Computed values

With MS1, we obtain for a neutral Ga-on-Al antisite in CaGa3Al (space group I4mm) (25-atom cell, from the pure elements) (remark: doubtful: it includes the strain energy of another functional's geometry) a defect formation enthalpy ΔH_f of -0.29 eV.
With GGA-PBEsol, we obtain for the NbPt6Ni2 (100) surface (space group C2/m, No. 12) (thickness t = 22.0 Å) a N(E) within ~0.2 eV of E_F of 0.932 states/eV per atom.
Calculations on Zr3C2N (space group P-3m1) with HSE (remark: doubtful: it includes the strain energy of another functional's geometry) yield an enthalpy of formation of -1.35 eV atom⁻¹.
With r²SCAN, we obtain for a neutral S(i) center in AuNbS3 (space group Cmcm, No. 63) (supercell size: 30 atoms, reference: pure elements) a defect formation enthalpy ΔH_f of 2.25 eV.
Calculations on a 2D form of Ni5AlSe2 (space group I4/mmm, No. 139) (2-layer stack) with HSE06+D3(BJ) yield a computed E_g of 0.00 eV.
With optB88-vdW, we obtain for Pb substituting for In (3-fold site) in In2S (space group R-3m) (1 in 16) (remark: doubtful: it includes the strain energy of another functional's geometry) a substitutional energy of 0.25 eV.
With vdW-DF3-opt1, we obtain for the CaLa2Cu2O6 (101) surface (space group I4/mmm, No. 139) (thickness t = 11.1 Å) (remark: doubtful: it includes the strain energy of another functional's geometry) a surface formation energy of 1.15 J m-2.
Calculations on a 2D form of Hf3S5Te (space group P31m, No. 157) (layer count 1) with r²SCAN+D3(BJ) yield an enthalpy of formation of -1.66 eV atom⁻¹.
With GGA-PBEsol, we obtain for Cr3MoC2 (space group Fmm2) a V/N of 9.5 A^3/atom.
With r²SCANh, we obtain for Te substituting for I in Li3BrI2 (space group Imm2) (1 in 18) a computed widest band gap in the vicinity of the Fermi level of 3.155 eV, a computed HOMO-LUMO gap of 1.530 eV, a net spin magnetic moment per cell of 1 Bohr magnetons and a maximum spin magnetic moment on a single atom of 0.559 Bohr magnetons.
With GW (G₀W₀@PBEsol), we obtain for MgCdZn2SeS3 (space group Cm) a computed E_g of 2.20 eV.
Calculations on a 2D form of ScOBr with GGA-PBEsol yield an a-axis length of 3.524 Å, a unit cell dimension b of 3.935 Å and a height difference Δz between the highest and lowest atoms of 5.774 Å.
With TASK, we obtain for a neutral Ti(In) center in Ti3Au2In (space group P4/mmm, No. 123) (periodic cell with 24 atoms) (remark: doubtful) a net spin magnetic moment per cell of 19.36 Bohr magnetons.
With LDA, we obtain for AlB2-type ZrB2 (space group P6/mmm) a N(E) within ~0.4 eV of E_F of 0.103 states/eV per atom.
With MS-B86bl, we obtain for Ca2ScRh7P3 (space group I-4m2, No. 119) a N(E) within ~0.4 eV of E_F of 0.592 states/eV per atom.
Calculations on Rb2MoWCl12 (space group R-3m, No. 166) with r²SCAN yield a calculated density of 3.219 g/cm3, a mean nearest-neighbor separation of 2.475 Å, an a-axis length of 9.535 Å, a c of 17.22 Å, a mean W–neighbor distance (6 nearest neighbors) of 2.320 Å and a mean Mo–neighbor distance (6 nearest neighbors) of 2.349 Å.
With HSE, we obtain for the SnZn2Sb2 (100) surface (space group I4cm, No. 108) (thickness t = 8.3 Å) an E_vac − E_F of 4.98 eV.
With GGA-PBEsol, we obtain for Mg3Rh2Cu (space group P4/mmm, No. 123) (remark: without LO-TO splitting) an ω_max(Γ) of 339 cm⁻¹.
With GW (G₀W₀@r²SCAN), we obtain for a neutral Ga-on-Al antisite in ScGa2AlN4 (space group Amm2) (32-atom cell) a computed widest band gap in the vicinity of the Fermi level of 3.680 eV and a computed HOMO-LUMO gap of 3.680 eV.
With r²SCAN, we obtain for P substituting for S in CdHg2S2Se (space group Cmc21) (1 in 12) a substitutional energy of 1.70 eV.
Calculations on a sheet of TiCl2 (space group R3m) (1 layer) with rVV10 yield an ionization energy of 4.46 eV.
Calculations on Y2TiMnGa2B (space group Cm, No. 8) with MACE-MPA-0 (machine-learned potential) yield a Voigt–Reuss–Hill shear modulus of 30.95 GPa, a VRH-averaged elastic modulus E of 79.13 GPa, a maximum phonon frequency at Γ (simulation cell) of 455.2 cm⁻¹, a mixing enthalpy with respect to C2/m Y2Mn2Ga2B and C2/m Y2Ti2Ga2B of -17.62 meV/atom, a VRH Poisson's ratio of 0.278 and a longitudinal wave velocity of the polycrystalline aggregate of 4.298 km s⁻¹.
With r²SCAN, we obtain for a neutral Mg(Pb) center (next to 5 Se and 1 Te) in Mg2Pb2Se3Te (space group P1, No. 1) (periodic cell with 32 atoms) an average outward displacement of the defect's nearest neighbors of -0.194 Å and a max. displacement of host atoms of 0.261 Å.
With GGA-PBEsol, we obtain for Mn substituting for Ni (next to 8 Ni and 4 Pt) in FePt3Ni12 (space group Fmmm) (1 in 24) a substitutional energy of -0.31 eV.